DFT results

Compound & Symmetry & Case & Method & Remark & Result \\
\hline
the reaction RuO(MeCp)* → Ru(MeCp)* + O* on Ru(0001) & - & - & RPBE//rev-vdW-DF2 & - & Ea from the adsorbed reactant 0.18 eV \\
a free-standing (100) film of 6 cation layers cut from polar orthorhombic (Pca21) Hf0.5Zr0.5O2 & - & polar axis c, Hf and Zr in alternate planes, with 1 H2O taken up on each face per 26 Å² cell & r²SCAN+rVV10 & this method missed its lab check & γ_surf (mean of both faces, relative to the crystal and free H2O at 0 K) 0.56 J m-2; mean H2O uptake energy per molecule, relative to the adsorbate-free film (negative if downhill) -2.094 eV \\
gas-phase dissociative ionization e⁻ + BMe2(OSiH3) → BMe(OSiH3)⁺ + CH3 + 2 e⁻ & - & - & r²SCAN-D4//ωB97X-D3(BJ) & not checked against measurements & 0 K thermochemical threshold energy 9.73 eV \\
AlB2-type VB2 & P6/mmm & - & r²SCAN + Boltzmann transport & this method missed its lab check & electron-phonon resistivity at 373 K along [100] 12.7 μΩ-cm; electron-phonon resistivity at 373 K along [001] 8.95 μΩ-cm; direction-averaged phonon-limited resistivity at 373 K 11.1 μΩ-cm \\
clean (110) surface of tungsten & - & reaction [C2H3O2]* + Mo(cht)(CO)3 → [C2H3O2]Mo(cht)(CO)2* + CO (Mo(cht)(CO)3 = tricarbonyl(cycloheptatriene)molybdenum) at a full inhibitor layer of acetic acid (bound by AcOH → C2H3O2* + ½ H2; 7.4 per nm²), simulation cell cross-section 1.48 nm² & optB88-vdW//r²SCAN+rVV10 & not checked against measurements & energy of the adsorbed products relative to the separated reactants 0.75 eV; reaction energy between isolated reactants and isolated products 0.96 eV \\
the aqueous cleavage of the Si-N bond of Si(NH2)3-NHSi(CH3)3 (a cluster model of SiCN) by HF2⁻ & - & 3 further explicit waters, etchant at 1 mol/L, associative path & ωB97M-V/SMD//B3LYP-D4 & this method missed its lab check & Gibbs free energy of association of the separated reactants into the reactant complex at 25 °C 15.4 kJ mol⁻¹; relative Gibbs energy of TS1 (Si-F formation, 25 °C, separated reactants taken as zero) 30.9 kJ mol⁻¹; G(first intermediate, adduct) − G(separated reactants) at 25 °C -24.4 kJ mol⁻¹; relative free energy at 25 °C of the adduct formed as the second intermediate, with the sum of the isolated reactants set to zero 22.3 kJ mol⁻¹; Gibbs free energy change at 25 °C from the isolated reactants to the third transition state (transfer of hydrogen) 25.5 kJ mol⁻¹; relative Gibbs energy of intermediate 3 (adduct, 25 °C, separated reactants = 0) 0.7 kJ mol⁻¹ \\
dissociative electron attachment to gas-phase GeH2(AsH3) yielding H⁻ and GeH(AsH3) & - & - & CCSD(T)//ωB97X-D3(BJ) & not checked against measurements & 0 K thermochemical threshold energy 2.23 eV \\
CO2 adsorbed on a free monolayer of h-BN & - & coverage 0.74 per nm², intact & ωB97M-V//r²SCAN+rVV10 & not checked against measurements & Ead (negative values indicate attraction to the surface) -0.19 eV \\
gaseous WO(OMe) & - & name: methoxooxotungsten & PBE0-D3(BJ)//ωB97X-D3(BJ) & not checked against measurements; a ground state's spin is unsure & AIE 7.74 eV; adiabatic electron affinity Eea 1.21 eV; first VDE of the corresponding monoanion 1.31 eV \\
surface step Al(C2H5)3F* + IrF5* → Al(C2H5)2F* + Ir(C2H5)F5* on the Al/Ir-terminated (110) face of IrAl & - & - & harmonic transition-state theory on rev-vdW-DF2 & this method missed its lab check on barriers; a bond is so stretched that an adsorbate may be little more than its pieces; a lower path, on which other bonds change too, may exist; a lower minimum lies just before the saddle; only an estimate, as no saddle converged; further bonds break past the saddle & log10(kf/s⁻¹) at 200 °C, per site at unit coverages -8.8; log10(kf/s⁻¹) at 300 °C, per site at unit coverages -4.7; log10(kf/s⁻¹) at 400 °C, per site at unit coverages -1.9 \\
aqueous oxidation of the Si-H bond of Si(AsH2)(SiH3)(OH)-H (a cluster model of silicon with arsenic) by HO2⁻ & - & 3 additional explicit water molecules, 1 M etchant, stepwise oxidation & ωB97M-V/C-PCM//B3LYP-D4 & this method missed its lab check; probably too high, as this functional overestimates saddles with a long O-O bond & activation free energy at 25 °C (largest rise from the reactants or any earlier minimum) 72.9 kJ mol⁻¹; log10 of the reaction rate per bond in 1/s from the Eyring equation at 25 °C with 1 M etchant 0.0 \\
amorphous In-Ga-Zn oxide (In:Ga:Zn = 4:2:3) & - & In atom (neighbours O at 2.01, 2.03, 2.11 and 2.11 Å; nearest metal Zn at 3.20 Å; 2.57 Å from the defect) at an O vacancy (charge +2; the missing O was bonded to 2 In and 1 Zn; nearest metals Zn at 2.0 Å, In at 2.4 Å, In at 2.6 Å, In at 3.1 Å and Zn at 3.1 Å) & LAK on r²SCAN geometries & such values missed their lab check, which had only other elements; a learned potential made the glass & ¹¹⁵In quadrupolar coupling constant C_Q 320 MHz; EFG tensor asymmetry 0.42 \\
Mo & Im-3m & step along [001] on the (110) surface, unreconstructed, one layer high, from the vicinal (310) surface with terraces 4.4 Å wide & GGA-PBEsol & - & decrease in step formation energy per step period upon structural relaxation 244 meV; number of missing neighbors within 3.25 Å per step period, in excess of those of the terraces 2; translational period parallel to the ledge 3.13 angstrom; height difference between adjacent terraces 2.21 angstrom \\
hexagonal WC & P-6m2, #187 & no grain boundaries, completely diffuse surface scattering, orientation average & r²SCAN + a Boltzmann size-effect model & not checked against measurements; its bulk resistivity comes from a calculation that missed its lab check & ρ(295 K) of a square wire, w = h = 5 nm 69.1 μΩ-cm; ρ(295 K) of a square wire, w = h = 10 nm 41.1 μΩ-cm; ρ(295 K) of a square wire, w = h = 20 nm 26.8 μΩ-cm; ρ(295 K) of a square wire, w = h = 50 nm 18.0 μΩ-cm \\
amorphous InGaZnO4 with a low mass density of 5.24 g cm⁻³ & - & Zn atom (bonded to 3 O; 3.17 Å from the defect) at an O vacancy holding one H (charge +1; as H on metal; the missing O was bonded to 2 Ga and 1 Zn; nearest metals Ga at 1.9 Å, Zn at 2.7 Å, Ga at 3.1 Å, Zn at 3.2 Å and Ga at 3.3 Å) & HSE06 on r²SCAN geometries & such values missed their lab check; a learned potential made the glass & QCC C_Q for Zn-67 48.7 MHz \\
the gas-phase abstraction Rh(Me-amd)(CO)2 + H → Rh(CH3NC(CH2)NCH3)(CO)2 + H2 & - & Me-amd: N,N'-dimethylacetamidinate & PBE0-D3(BJ)//ωB97X-D3(BJ) & the same calculation in ωB97M-V missed its lab check on activation energies & ΔH‡(298 K) relative to separated reactants on the doublet surface 18.0 kJ mol⁻¹ \\
the gas-phase dissociative electron attachment e⁻ + Te(OMe) → Te⁻ + OCH3 & - & - & CCSD(T)//ωB97X-D3(BJ) & not checked against measurements & 0 K thermochemical threshold energy 0.27 eV \\
amorphous In-Ga-Zn-O (In:Ga:Zn = 2:3:1) & - & Ga atom (with a share of the trapped electrons; neighbours O at 1.86, 1.92 and 1.94 Å; nearest metal In at 2.70 Å; 3.41 Å from the defect) at interstitial H (charge -1; as a hydroxyl; nearest metals Zn at 2.5 Å, Ga at 2.6 Å, In at 2.8 Å, In at 2.9 Å and In at 3.0 Å) & r²SCAN ΔSCF & not checked against measurements; a learned potential made the glass; metals trap two of the electrons, and in HSE06 such forms are almost never as stable as charge +1; includes a lasting rearrangement of the glass; without the cell's charged background, about 0.2 eV higher per unit of positive charge & XPS chemical shift ΔEb of the Ga 2p level relative to its mean in the defect-free film -0.66 eV \\
Cl_i defect in amorphous In-Ga-Zn oxide, cation ratio In:Ga:Zn = 2:2:1 & - & site where the -1 charge state is a chloride anion, Cl coordinated to one Ga at 2.48 Å and two In at 2.61 and 2.95 Å, EF at the conduction band edge, with respect to 1/2 Cl2 & DD-PBE0 & a learned potential made the glass; not checked against measurements; one site in one model & defect formation energy E^f[X^q] for q = -1 -0.79 eV \\
gaseous ReCp(CO)2(py) & - & py: pyridine & PBE0-D3(BJ) & - & dipole moment 6.72 D; HOMO level -5.47 eV; calculated HOMO–LUMO gap 3.66 eV; zero-point vibrational energy 507.7 kJ mol⁻¹; standard-state entropy at 298 K 511 J/(mol K); harmonic wavenumber of the strongest infrared band 1975 cm⁻¹ \\
gaseous MoI2 & - & name: molybdenum diiodide & CCSD(T)//ωB97X-D3(BJ) & not checked against measurements & vertical ionization energy 8.05 eV; AIE 8.06 eV; adiabatic electron affinity Eea 2.92 eV \\
single hydrogen atom at an oxygen vacancy site in amorphous In-Ga-Zn oxide, cation ratio In:Ga:Zn = 1:1:4 & - & - & DD-PBE0 & a learned potential made the glass; not checked against measurements & standard deviation over sites of the reaction energy per H for filling the vacancy from H2 gas, charge state 0 empty and +1 filled, Fermi level at the CBM 0.22 eV; standard deviation over sites of the reaction energy per H for filling the vacancy from H2 gas, charge state +2 empty and +1 filled, Fermi level at the CBM 0.25 eV \\
amorphous oxide of In and Zn in the atomic ratio 1:2 & - & Zn atom (bonded to 4 O; 3.68 Å from the defect) at interstitial H (charge -1; as a hydroxyl; nearest metals Zn at 2.5 Å, Zn at 2.5 Å, In at 2.5 Å, Zn at 2.6 Å and Zn at 2.8 Å) & LAK on r²SCAN geometries & such values missed their lab check; a learned potential made the glass; metals trap two of the electrons, and in HSE06 such forms are almost never as stable as charge +1 & QCC C_Q for Zn-67 -22.8 MHz \\
dissociative electron attachment to gas-phase ZrFCl yielding F⁻ and ZrCl & - & - & B2GP-PLYP-D3(BJ)//ωB97X-D3(BJ) & not checked against measurements; a ground state's spin is unsure & 0 K thermochemical threshold energy 3.54 eV \\